| Formula | Symmetry | Method | Mean Ta-site bond distance (CN = 9) [Å] |
|---|---|---|---|
| Ta$_2$Al$_3$ | #12 | r²SCAN | 2.803 |